{"compound": "tetragonal IrCoAl2", "space_group": "P4/mmm, no. 123", "system": "under uniaxial strain of +0.8% in the [100] direction", "method": "PBEsol", "density of states within about 0.2 eV of the Fermi level [states/eV per atom]": 0.301, "mean Fermi velocity [10⁵ m/s]": 4.134, "spin polarisation near the Fermi level [%]": 17.09, "largest spin moment on one atom [μB]": 0.274, "energy relative to the unstrained cell [meV/atom]": 0.664, "uniaxial stress, positive in tension [GPa]": 2.209}
{"compound": "orthorhombic SnRuSe4", "space_group": "Cmmm, no. 65", "method": "LDA", "density of states within about 0.4 eV of the Fermi level [states/eV per atom]": 0.888}
{"compound": "CoBr2", "system": "isolated sheet, biaxial in-plane strain ε = +1.5%", "method": "PBE", "largest spin moment on one atom [μB]": 2.457}
{"compound": "C14 Laves phase NbFe2", "space_group": "P63/mmc", "system": "-4.5% biaxial strain in the (0001) plane", "method": "PBEsol", "remark": "doubtful", "lattice constant a [Å]": 4.504, "lattice constant c [Å]": 8.063, "density [g/cm³]": 9.595, "mean distance to the nearest neighbour [Å]": 2.396, "shortest distance from Fe to its first shell of neighbours [Å]": 2.215, "longest distance from Fe to its first shell of neighbours [Å]": 2.410, "expt.": "unstrained NbFe2 (C14, P63/mmc): a = 4.83, c = 7.89 Å"}